[r2SCAN+rVV10] MnAu₃Cu₄ (Pmma, orthorhombic), iron replacing manganese, 1 in 4 (remark: doubtful: it includes the strain energy of another functional's geometry): substitution energy E_sub = 0.96 eV
[DFT (r2SCAN)] B₅N₄P (Imm2, orthorhombic), neutral missing boron atom (next to 2 N and 2 P), 70-atom cell: average displacement of first-nearest-neighbor atoms away from the defect site = -0.040 Å, maximum atomic displacement in the host lattice = 0.288 Å
[DFT-PBEsol] Sr₃HfFe₂O₉ (P3̄m1, trigonal), neutral missing iron atom, 45-atom cell, from the pure elements: ΔE_f = 5.48 eV
[PET-OMAD-S (machine-learned potential)] TaMo₃SSe₇ (P3m1, trigonal), neutral sulfur self-interstitial, 36-atom cell, from the pure elements (remark: doubtful: it includes the strain energy of another functional's geometry): ΔE_f = 1.15 eV